Computed values

compound; symmetry; case; functional; remark; result
PNS; I212121; -; DD-r²SCANH; -; theoretical lowest direct bandgap 4.542 eV
Pb4SSe2Te; R3m; under biaxial strain of +3% in the (11-20) plane; HSE06; -; theoretical energy band gap 0.9 eV
MgWSe4; C2/c; -; r²SCAN+rVV10; -; average bond length from W to its 6 closest atoms 2.541 Å
BaBi2O4; C2/m; -; r²SCAN+D3(BJ); -; "lattice parameter a 19.66 Å; unit-cell parameter b 4.428 Å; lattice constant c 6.148 Å; D_calc 7.690 g/cm³; average nearest-neighbour interatomic distance 2.147 Å; lattice angle β of the conventional cell 92.03 deg"
CuInSiS4; I-4; -; r²SCAN; -; "frequency of the lowest Γ-point optical mode (negative values denote imaginary frequencies) 84.50 1/cm; orientationally averaged electronic relative permittivity ε_r,∞ 6.219; zero-frequency electronic refractive index (directional average) 2.494"
Y2RhGa3; Cm; -; HSE06; -; theoretical energy band gap 0.0 eV
CuNiH3; Pm-3m; -; WC; -; D(E) averaged from about 0.2 eV below to about 0.2 eV above E_F 0.150 states/eV per atom
AgCu; P4/mmm; -; AM05; -; "elastic stiffness constant C13 119.7 GPa; elastic stiffness constant C33 152.9 GPa; elastic stiffness constant C44 69.34 GPa; VRH Poisson's ratio 0.352; longitudinal acoustic velocity (polycrystalline average) 4.368 km/s; polycrystalline transverse sound velocity 2.085 km/s"
NaBrF4; I-4; -; LDA; -; "orientationally averaged electronic relative permittivity ε_r,∞ 2.007; zero-frequency electronic refractive index (directional average) 1.417; refractive index difference n_e − n_o -0.208"
B11 TiAg; -; applied [100]–[001] shear of +2.4%; LDA; -; "D(E) averaged from about 0.2 eV below to about 0.2 eV above E_F 0.516 states/eV per atom; Fermi velocity averaged over the Fermi surface 3.585 10⁵ m/s"
Al4PN2Sb; P-4m2; -; PBEsol; -; average volume per atom 16 A^3/atom
Zn2GaNO2; Cmc21; -; PET-OMat-S (machine-learned potential); without LO-TO splitting; maximum zone-center phonon frequency (no LO-TO splitting) 674 1/cm
Al3BP3As; Pmm2; -; PBEsol; doubtful; "orientationally averaged electronic relative permittivity ε_r,∞ 9.879; directionally averaged lattice thermal conductivity κ_L at 300 K 29.76 W/m-K; average lattice thermal conductivity of the isotopically pure crystal at 300 K 29.87 W/m-K; zero-frequency electronic refractive index (directional average) 3.143"
GeSnS2; Amm2; -; LDA; -; frequency of the lowest Γ-point optical mode (negative values denote imaginary frequencies) -140.7 1/cm
Sn5GeAs6; Cm; -; LDA; doubtful: the gap is so narrow that the bands may be crossed or inverted; theoretical energy band gap 0.1 eV
CoNi3Al2; P2/m; -; HISS; doubtful: it relaxed to a cell whose proportions differ from the given one's by over 8%; theoretical energy band gap 0.0 eV
Mg2Cd2HgTe5; Imm2; under biaxial strain of -1.6% in the (100) plane; r²SCAN; without LO-TO splitting; maximum zone-center phonon frequency (no LO-TO splitting) 260 1/cm
GeTe2 (germanium ditelluride); P-3m1; keeping the SiTe2 lattice; HSE06; -; "D(E) averaged from about 0.2 eV below to about 0.2 eV above E_F 0.466 states/eV per atom; Fermi velocity averaged over the Fermi surface 6.955 10⁵ m/s"
Ra2YSbO6; Fm-3m; -; BEEF-vdW; -; theoretical energy band gap 3.3 eV
Zr2Si (dizirconium silicide); I4/mcm; under biaxial strain of +1.6% in the (001) plane; SCAN; -; D(E) averaged from about 0.2 eV below to about 0.2 eV above E_F 0.444 states/eV per atom
Ba2Cd2O2SeTe; P3m1; -; r²SCAN+D3(BJ); without LO-TO splitting; maximum zone-center phonon frequency (no LO-TO splitting) 509 1/cm
Sc2ZrGaC; P4/mmm; -; HISS; -; average volume per atom 18 A^3/atom
ScNbO4 (scandium niobate); C2/c; keeping the LuNbO4 lattice; r²SCAN; -; "average nearest-neighbour interatomic distance 1.947 Å; average distance from the Sc site to its 8 nearest neighbors 2.303 Å"
Be2ZnSSe2; Cmc21; -; HSE06; -; E_form -1.0 eV per atom